Simulation summary

Task: estimate the r2SCAN+rVV10 result for N1 O1 P2 Sr6 [C2/m].
Answer: nearest-neighbour bond length d(Sr–N) 2.51 Å, nearest-neighbour bond length d(Sr–O) 2.54 Å and nearest-neighbour bond length d(Sr–P) 3.06 Å

Task: estimate the DFT-r2SCAN result for B4 La2 Ru5 [Fmmm].
Answer: CIELAB lightness L* 72, a* coordinate in CIELAB color space 1, CIE b* -2 and CIELAB chroma C* 2

Task: estimate the DFT-HSE06 result for Ca3 La3 S8 Y1 [R-3m].
Answer: computed band gap 0.0 eV

Task: estimate the r2SCAN+rVV10 result for C1 La6 P2 S3 [C2/m].
Answer: 5d orbital population per La atom (occupied states) 1.9, 4f orbital population per La atom (occupied states) 0.2, barycentre of the filled part of the La 4f band referenced to the Fermi energy -2.34 eV, 2p orbital population per C atom (occupied states) 3.2, barycentre of the filled part of the C 2p band referenced to the Fermi energy -1.28 eV and 3p orbital population per P atom (occupied states) 3.8

Task: estimate the r2SCAN+U result for Bi2 Ni1 O6 Tl1 [R3].
Answer: computed band gap 0.3 eV

Q: What does r2SCAN+rVV10 give for Ga1 La2 Sb4 [P-4m2]?
A: The absorptive part ε2 of the interband dielectric function averaged from 800 to 2500 nm is 16.

Q: What does r2SCAN+U give for Cr1 Hf1 O6 Ta1 [P42nm]?
A: The rigidity modulus is 111 GPa, the elastic modulus (E) is 287 GPa, the Poisson's ratio is 0.29, the density is 8.19 g/cm^3, the bulk modulus under hydrostatic loading is 228 GPa and the universal elastic anisotropy index is 1.5.

Q: What does r2SCAN+rVV10 give for Se1 Te3 Zr2 [P-3m1]?
A: The nearest-neighbour bond length d(Zr–Se) is 2.71 Å and the nearest-neighbour bond length d(Zr–Te) is 2.90 Å.

Q: What does DFT-r2SCAN give for Pd1 Sn1 Ti2 [P4/mmm]?
A: The nearest-neighbour bond length d(Pd–Sn) is 2.85 Å and the shortest Ti–Ti bond length is 2.85 Å.

Q: What does DFT-r2SCAN give for Au1 Mg6 Rh2 [P-3m1]?
A: The CIELAB lightness L* is 78, the a* coordinate in CIELAB color space is 1, the CIE b* is -1 and the CIELAB chroma C* is 2.

Task: estimate the r2SCAN+rVV10 result for Cu1 Pd1 S6 [P-1].
Answer: mean atoms-in-molecules (AIM) basin volume for Cu 12.2 Å3, mean atoms-in-molecules (AIM) basin volume for Pd 16.6 Å3 and mean atoms-in-molecules (AIM) basin volume for S 21.2 Å3

Task: estimate the r2SCAN+U result for Al2 Co1 La3 O9 [P-3m1].
Answer: energy above hull (E_hull) 3 meV/atom and density 6.87 g/cm^3

Q: What does r2SCAN+rVV10 give for Br6 Cs1 In2 Np1 [R3]?
A: The splitting between the top valence band and the next same-spin band is 0.11 eV and the splitting between the highest spin-up and highest spin-down valence states is 0.74 eV.

Task: estimate the DFT-r2SCAN result for Ho1 In1 Pt4 [F-43m].
Answer: reflectance at a wavelength of 450 nm 52 %, reflectance at a wavelength of 550 nm 60 %, reflectance at a wavelength of 633 nm 54 % and reflectance at a wavelength of 650 nm 53 %

Task: estimate the DFT-r2SCAN result for Mg1 Sb1 Sc1 [P4/nmm].
Answer: total DOS at the Fermi energy calculated with SOC 0.51 per eV per atom

Q: What does DFT-r2SCAN give for As2 Co1 Fe1 Zr4 [Pm]?
A: The 4s orbital population per As atom (occupied states) is 1.5, the barycentre of the filled part of the As 4s band referenced to the Fermi energy is -11.98 eV, the 4p orbital population per As atom (occupied states) is 3.8 and the barycentre of the filled part of the As 4p band referenced to the Fermi energy is -4.12 eV.

Task: estimate the r2SCAN + spin-orbit coupling result for CaBi2O4 [C2/c].
Answer: spin-orbit-induced spin splitting in the valence band 0.00 meV, spin-splitting parameter α of the valence band 0.00 eV Å, magnitude of the conduction-band spin splitting 0.00 meV and coefficient α of the linear-in-k spin splitting in the conduction band 0.00 eV Å

Task: estimate the r2SCAN+U result for Sr2MnCrO6 [Fm-3m].
Answer: heat of formation -2.6 eV/atom

Task: estimate the DFT-r2SCAN result for Al2 Ir2 La1 [I4/mmm].
Answer: rigidity modulus 60.2 GPa, elastic modulus (E) 155 GPa, Poisson's ratio 0.29, density 10 g/cm^3, bulk modulus under hydrostatic loading 119 GPa and universal elastic anisotropy index 0.19

Task: estimate the DFT-r2SCAN result for Ca8 Ir1 Pd2 [C2/m].
Answer: palladium electric field gradient (Vzz) -2.85 ×10²¹ V/m², asymmetry parameter η of the Pd EFG tensor 0.21, absolute value of the nuclear quadrupole coupling constant of palladium 45.5 MHz and frequency of the uppermost Pd NQR line 13.5 MHz

Task: estimate the DFT-r2SCAN result for Al5 Ir1 La1 [P4/mmm].
Answer: intraband plasma frequency 4.60 eV, RMS Fermi velocity 8.11 ×10⁵ m/s, ρλ 19.4 ×10⁻¹⁶ Ω m², minimum plasma frequency 2.91 eV, maximum plasma frequency 5.24 eV and ρλ product along the best axis 15.0 ×10⁻¹⁶ Ω m²

Q: What does r2SCAN shifted to the HSE06 gap give for Ag1 F5 Ir1 [C2/c]?
A: The index of refraction at 589 nm for light polarized 7° from the c-axis is 1.88, the refractive index nb at 589 nm is 2.09 and the RI at 589 nm (almost normal to the bc plane) is 2.45.

Q: What does r2SCAN+rVV10 give for Cs3 Pa1 Sr2 Te6 [C2/m]?
A: The 5p orbital population per Cs atom (occupied states) is 6.0, the Cs 5p-band center vs. VBM (occupied states) is -8.15 eV, the 6d orbital population per Pa atom (occupied states) is 2.8, the 5f orbital population per Pa atom (occupied states) is 1.7, the Pa 5f-band center vs. VBM (occupied states) is -0.49 eV and the 5s orbital population per Te atom (occupied states) is 1.8.

Task: estimate the r2SCAN+U result for Bi1 Ni1 O6 Pa1 [P312].
Answer: Ni-site μ_spin magnitude (incl. SOC) 1.70 μB